First-principles data

Q: What does r2SCAN+rVV10 give for the orthorhombic NiGe(001)/cubic ZnS(100) interface (remark: this method failed a lab check: work of separation)?
A: The work of separation W_sep is 1.08 J/m².

Task: estimate the r2SCAN+rVV10 result for Re(0001) on TiO2-ended SrTiO3(001) (cubic perovskite structure) (remark: this method failed a lab check: a work of adhesion's change between two substrates).
Answer: work of separation W_sep 1.76 J/m², work of adhesion (limited to the metal's work of cohesion) 1.76 J/m² and wetting angle θ 117 °

Task: estimate the r2SCAN+rVV10 result for Fm-3m RbBr(110) on P63/mmc K3P(0001), fit 2.
Answer: work of separation W_sep 0.327 J/m², shortest nearest-neighbor distance across the interface 3.14 Å and interface dipole barrier -0.273 eV

Task: estimate the r2SCAN+rVV10 result for the cubic LiI(100)/cubic CsF(100) interface.
Answer: work of separation W_sep 0.169 J/m², shortest nearest-neighbor distance across the interface 3.96 Å and interface dipole barrier 0.473 eV

Q: What does r2SCAN+rVV10 give for the orthorhombic MoGe2(001)/cubic Ti2C(111) interface?
A: The work of separation W_sep is 4.44 J/m², the shortest nearest-neighbor distance across the interface is 2.02 Å and the contact potential difference Φ(MoGe2) − Φ(Ti2C) is -0.771 eV.

Q: What does r2SCAN+rVV10 give for the cubic Pt(111)/hexagonal Hf(0001) interface?
A: The work of separation W_sep is 6.08 J/m², the shortest nearest-neighbor distance across the interface is 2.53 Å and the contact potential difference Φ(Pt) − Φ(Hf) is 1.26 eV.

Q: What does r2SCAN+rVV10 give for the cubic RbI(100)/hexagonal MoS2(0001) interface?
A: The work of separation W_sep is 0.234 J/m², the shortest nearest-neighbor distance across the interface is 3.57 Å and the interface dipole barrier is -0.167 eV.

Task: estimate the r2SCAN+rVV10 result for the cubic Mo(110)/tetragonal WB(001) interface, coincidence cell 2.
Answer: work of separation W_sep 5.73 J/m², shortest nearest-neighbor distance across the interface 2.25 Å and contact potential difference Φ(Mo) − Φ(WB) 0.0579 eV

Q: What does r2SCAN+rVV10 give for the cubic LaPt2(110)/cubic CaF2(110) interface (remark: this method failed a lab check: work of separation)?
A: The work of separation W_sep is 0.938 J/m².

Q: What does r2SCAN+rVV10 give for I4/mcm Ta2Ni(110) on Cmc21 Ge2ON2(110) (remark: this method failed a lab check: work of separation)?
A: The work of separation W_sep is 3.68 J/m².

Q: What does r2SCAN+rVV10 give for F-43m BeSe(100) on I41/a CaWO4(001)?
A: The work of separation W_sep is 1.35 J/m², the shortest nearest-neighbor distance across the interface is 1.64 Å and the interface dipole barrier is 1.23 eV.

Task: estimate the r2SCAN+rVV10 result for P-3m1 MgCl2(0001) on Pnma SnSe(100).
Answer: work of separation W_sep 0.234 J/m², shortest nearest-neighbor distance across the interface 3.66 Å and interface dipole barrier -0.152 eV

Task: estimate the r2SCAN+rVV10 result for the hexagonal La(0001)/tetragonal GeO2(110) interface (remark: this method failed a lab check: work of separation).
Answer: work of separation W_sep 2.85 J/m²

Task: estimate the r2SCAN+rVV10 result for the cubic ZnS(110)/tetragonal MnF2(100) interface.
Answer: work of separation W_sep 0.412 J/m², shortest nearest-neighbor distance across the interface 2.06 Å and interface dipole barrier -0.176 eV

Q: What does r2SCAN+rVV10 give for the orthorhombic YGe(001)/orthorhombic AlGaN2(010) [wurtzite (10-10)] interface (remark: this method failed a lab check: work of separation)?
A: The work of separation W_sep is 2.47 J/m².

Task: estimate the r2SCAN+rVV10 result for the tetragonal MgF2(100)/tetragonal Ba2ZrO4(001) interface.
Answer: work of separation W_sep 0.676 J/m², shortest nearest-neighbor distance across the interface 2.01 Å and interface dipole barrier 2.89 eV